Calculated properties

Crystal & Space group & System & Functional & Remark & Result \\
\hline
reaction Ir(C2H4)2(acac)* → Ir(C2H4)2* + acac* on Ir(111) precovered with 6.2 CH3 per nm² & - & 1.61 nm² cell, acac: acetylacetonate & optB88-vdW//rev-vdW-DF2 & the same calculation in rev-vdW-DF2 missed its lab check on clean surfaces' barriers; it binds differently on the clean surface & transition-state energy relative to that on the clean surface, both referenced to the gas phase 2.82 eV \\
AlH(CH3)2_ads → AlH(CH3)_ads + CH3_ads on the Al/Rh-terminated (110) face of RhAl (areal density of preadsorbed Rh = 15.8 nm⁻²) & - & surface cell area 1.01 nm² & harmonic transition-state theory on r²SCAN+rVV10//rev-vdW-DF2 & the same calculation in rev-vdW-DF2 missed its lab check on clean surfaces' barriers; a bond is so stretched that an adsorbate may be little more than its pieces; a pose with a barely broken bond is lower; an adsorbed state may be short-lived; the barrier may be far too high, as the top wasn't joined to the reactant; no saddle, as the path falls straight to the products & log10 of the reverse rate constant in s⁻¹ at 300 °C, per site at unit coverages 4.4 \\
amorphous indium gallium zinc oxide with an atomic ratio of In:Ga:Zn = 1:2:1 & - & In atom (neighbours O at 2.08, 2.15, 2.19, 2.42 and 2.61 Å; H at 1.75 Å; nearest metal Ga at 2.99 Å; 1.75 Å from the defect) at interstitial H (charge -1; as H on metal; nearest metals In at 1.7 Å, Ga at 1.8 Å, Ga at 2.5 Å, Zn at 3.1 Å and Ga at 3.4 Å) & r²SCAN ΔSCF & not checked against measurements; a learned potential made the glass; usually not the lowest form at this charge; includes a lasting rearrangement of the glass; without the cell's charged background, about 0.2 eV higher per unit of positive charge & In 3d XPS binding energy shift vs. the mean over In atoms in the defect-free film 0.40 eV \\
Ca+Sn co-substituted GaN in the zinc blende structure (cation site fractions: Ca 8.33%, Sn 8.33%) & - & fully relaxed, single Ga40Ca4Sn4N48 SQS & HSE06 on r²SCAN+rVV10 geometries & not checked against measurements & VBO vs. wurtzite phase, anion-site alignment 0.15 eV; E_CBM − E_CBM(wurtzite), aligned at the anions -0.10 eV \\
aluminum (Al) & Fm-3m & Cu_Al-B_i pair, 108-site supercell, pair separation 3.59 Å, 3 common host neighbors, B coordinated by 6 Al & RPBE on rescaled r²SCAN geometries & not checked against measurements; may not be converged with the k-mesh & Eb (positive if bound) 0.042 eV \\
rutile tin dioxide & - & calcium-for-tin substitution (Ca_Sn), q = 0, S = 1, near-C2v point group & PBEsol on HSE06 geometries & - & net spin magnetization summed over all Ca sites -0.01 electrons; net spin magnetization summed over all O sites 2.05 electrons; net spin magnetization summed over all Sn sites -0.05 electrons \\
single Ni atom adsorbed at a close-packed step of Nb(110) & - & - & transition-state theory on RPBE with PBEsol's prefactor & the same calculation in r2SCAN+rVV10 missed its lab check on barriers; the slab's magnetism may be an artefact & per-path rate constant for hopping along the foot of the step at 25 °C 480000 s⁻¹; per-path rate constant for hopping along the foot of the step at 100 °C 1.1e+07 s⁻¹; per-path rate constant for hopping along the foot of the step at 250 °C 3.9e+08 s⁻¹; per-path rate constant for hopping along the foot of the step at 400 °C 2.8e+09 s⁻¹ \\
amorphous Al2O3 with a surface OH density of 7.2 nm⁻² & - & surface Al atom (bonded to 5 O, and to O of the adsorbate; 3.4 Å below the adsorbate-free surface's top heavy atom) beside reacted OH (turned into H2O (with H from the slab, on Al)), adsorbed at an areal density of 0.90/nm² & r²SCAN ΔSCF on r²SCAN+rVV10 geometries & its lab check passed, but had no case like this; one small patch, and a learned potential made the glass; the surface is metastable, as it has a lower form; other products may be lower & XPS chemical shift of Al 2p3/2 from the substrate component 0.03 eV; Al 2p3/2 XPS shift due to initial-state effects, measured from the substrate's own peak -0.07 eV; relaxation contribution to the Al 2p3/2 chemical shift with respect to the substrate peak 0.10 eV \\
monoclinic HfO2 & P21/c & Sc on Hf's site next to a vacancy of O, on the O site with 3 Hf neighbours at a mean 2.08 Å, net spin 1 μB at charge 0 and 0 μB at charge -1, in a metastable form at charge -1 & HSE06 + one-dimensional multiphonon theory & other routes probably dominate; such values missed their lab check badly, and real capture can be far faster & σn (direct multiphonon, 300 K, q = 0) 3.5e-17 cm²; σn (direct multiphonon, 150 K, q = 0) 4.8e-17 cm²; σn (direct multiphonon, 450 K, q = 0) 2.8e-17 cm²; electron trapping coefficient at 300 K via direct multiphonon emission, trap charge state 0 prior to capture 3.3e-10 cm³/s; activation energy of the electron capture cross-section near 300 K, charge state 0 -0.01 eV \\
short-circuited Ir(111)/wurtzite Al0.86B0.14N(0001)/Ir(111) capacitor & - & single-domain ordered-alloy slab with 8 cation planes, minority cations forming zigzag chains, fcc iridium strained to fit the slab, atomically abrupt interfaces & PBEsol with a finer k-mesh on r²SCAN+rVV10 geometries & the same calculation in r2SCAN+rVV10 missed its lab check; includes any change in the interface's bonding & change in electron barrier height on polarisation reversal (pointing away from the electrode minus towards it) 0.61 eV \\
N2 on F-functionalized α-cristobalite SiO2(101) (4.9 F per nm²) & - & molecularly adsorbed at 0.61 per nm² & HSE06-D3//r²SCAN+rVV10 & not checked against measurements & electronic adsorption energy ΔE_ads, exothermic negative -0.15 eV \\
amorphous In-Ga-Zn oxide (In:Ga:Zn = 1:4:1) & - & O atom (neighbours Ga at 1.82 Å (which has 4 O), Ga at 1.98 Å (5 O), In at 2.22 Å (5 O)), defect-free, quenched sample 7, 1 eV broadening, energy scale calibrated to ZnO's measured peak & LAK with a full core hole on r²SCAN geometries & such values missed their lab check; a learned potential made the glass & O K-edge absorption onset at a cross section of 0.25 Mb 531.95 eV; E_centroid (O K-edge XAS, 528–548 eV) 538.63 eV; position of the 1st of 3 absorption peaks at the O K edge 533.6 eV; energy of the 2nd of 3 maxima in the oxygen K-edge X-ray absorption spectrum 538.5 eV; position of the 3rd of 3 oxygen K-edge X-ray absorption peaks 545.0 eV \\
reaction CO* → C* + O* on Si-terminated NbSi2(10-12) precovered with 11.7 O per nm² & - & surface cell area 1.53 nm² & rev-vdW-DF2 & not checked against measurements; the surface itself rearranges; the layer rearranges into a higher form than its reference, and a lower one may exist; the layer has a lower arrangement that the search missed; may include a further rebuilding of the surface & energy change of the surface reaction, each species adsorbed on its own -0.85 eV \\
clean Ru(0001) surface & - & band of the Mo-F stretch of F bonded to Mo and Ru (the higher in wavenumber of 2 such; one mode per cell) at the reacting site after the step MoF6 → MoF5* + F*, cell area 1.0 nm² & rev-vdW-DF2 & not checked against measurements; the product may have lower forms & IR intensity per cell from the dynamic dipole normal to the surface 7.6 km/mol \\
tungstenite (tungsten disulfide) & P6_3/mmc & vacancy–nitrogen defect pair (V_S–N_S), 2H polytype, at the measured lattice, charge -1, C1 symmetry, atom: the defect's N, with 3 W as neighbours & DFT-r2SCAN & - & largest principal self-force constant with all other atoms frozen 18.8 eV/Å²; intermediate principal value of the onsite force-constant tensor Φii (all other atoms clamped) 18.2 eV/Å²; self-force constant along the softest principal axis with the rest of the lattice frozen 14.9 eV/Å² \\
a CuInP2S6-type monolayer of AgGaP2Se6 & - & in a form with no polar shift, on the polar form's lattice & DFT-r2SCAN & not checked against measurements; it has no polar well & energy relative to the polar phase -0.01 meV per 10-atom cell \\
bare Cu(100) & - & O atom (bonded to N, and to Cu of the surface) of intact adsorbed N2O, coverage 0.99 per nm² & r²SCAN+rVV10 & at best metastable, as a reacted form is lower & bond length d(O-N) 1.32 angstrom; r(O_ads–Cu_surf) 1.93 angstrom; Δz above the uppermost heavy atom of the adsorbate-free surface 1.9 angstrom \\
substitutional Mo on W sites at the WSi2(110)/TiN(111) interface (tetragonal WSi2, Ti-terminated TiN) & - & 1 solute per 0.71 nm², 4:9 surface unit cell match, twist angle 0.2°, TiN strain 1.2% and 0.4% & DFT-PBEsol & the same calculation in r2SCAN missed its lab check; an idealized interface, with no sites tried inside the TiN; the conductor would break within itself first & Rice-Wang change in work of separation per solute atom, solute on the TiN fracture surface (negative if embrittling) 3.80 eV \\
a-Ga-Zn-O (cation ratio Ga:Zn = 1:1) & - & O atom (bonded to 2 Ga and 1 Zn; 3.18 Å from the defect) at interstitial H (charge +1; as a hydroxyl; nearest metals Ga at 2.4 Å, Zn at 2.5 Å, Ga at 2.6 Å, Zn at 3.1 Å and Zn at 3.1 Å) & HSE06 on r²SCAN geometries & such values missed their lab check; a learned potential made the glass; includes a lasting rearrangement of the glass & ¹⁷O quadrupole coupling C_Q (eQV_zz/h) 5.76 MHz \\
MgAl2O4 with an amorphous structure & - & one H2 molecule & transition-state theory on rev-vdW-DF2 on r²SCAN+rVV10 geometries & not checked against measurements; a learned potential made the glass; uncertain by an order of magnitude or more; a real film may be far more permeable; in some cells a lower path may be missing & log10 P (P in mol m⁻¹ s⁻¹ Pa⁻¹, dilute gas, 25 °C, median of 5 cells) -46.5; log10 P (P in mol m⁻¹ s⁻¹ Pa⁻¹, dilute gas, 200 °C, median of 5 cells) -34.3; log10 P (P in mol m⁻¹ s⁻¹ Pa⁻¹, dilute gas, 400 °C, median of 5 cells) -28.1 \\
amorphous In-Ga oxide (In:Ga = 1:5) & - & Ga atom (neighbours O at 1.83, 1.83 and 1.88 Å; H at 1.52 Å; nearest metal Ga at 2.78 Å; 1.52 Å from the defect) at interstitial H (charge -1; as H on metal; nearest metals Ga at 1.5 Å, In at 2.3 Å, Ga at 2.3 Å, Ga at 3.5 Å and Ga at 3.5 Å) & LAK ΔSCF on r²SCAN geometries & not checked against measurements; a learned potential made the glass; usually not the lowest form at this charge; includes a lasting rearrangement of the glass; without the cell's charged background, about 0.2 eV higher per unit of positive charge & Ga 2p XPS binding energy shift vs. the mean over Ga atoms in the defect-free film 0.04 eV \\
Mn substituting for Si at the (101) twin boundary in C54 TiSi2 & - & one solute atom per 0.80 nm², with a the shortest axis and c the longest & DFT-r2SCAN & not checked against measurements & lowest segregation energy, referenced to a substitutional site in bulk TiSi2 (negative values favour segregation) -0.79 eV \\
acid hydrolysis of the Zr–O bond in the ZrO2 cluster model Zr(OH)F2-OZr(OH)3 by aqueous H3O⁺ & - & 3 extra explicit H2O, [etchant] = 1 M, hydrolysis pathway & r²SCAN-D4/SMD//B3LYP-D4 & this method missed its lab check; includes the metal's uptake of water; the metal may hold too few waters; forms with a further bridge, which can be much lower, were left out & free energy of the pre-reaction complex with respect to the isolated reactants at 25 °C -110.8 kJ mol⁻¹; free energy barrier to Zr–O bond breaking measured from the isolated reactants at 25 °C -56.4 kJ mol⁻¹; G_rel of the product complex (25 °C, reference: infinitely separated reactants) -79.7 kJ mol⁻¹ \\
an extra Sc atom in hydrogenated amorphous silicon carbide (SiC:H) with 42% H & - & Fermi level at mid-gap & PBEsol on r²SCAN geometries & not checked against measurements; the glass is a bond-switching model; no lower charge was tried; charge or spin leaves the guest in some cells & most stable charge state 0.00 e \\